DFT results

DFT-r2SCAN predicts that an O atom (bonded to 2 In, 1 Ga and 1 Zn; 3.13 Å from the defect) at an O vacancy (charge +2; the missing O was bonded to 2 Ga and 2 Zn; nearest metals Ga at 2.1 Å, Zn at 2.2 Å, Zn at 2.3 Å, Ga at 2.3 Å and In at 3.4 Å) in InGaZnO₄ (amorphous, quench rate = 3 K/ps) (remark: such values missed their lab check; a learned potential made the glass) has a ¹⁷O NMR quadrupolar coupling parameter C_Q of -3.00 MHz and an EFG asymmetry parameter η of 0.24.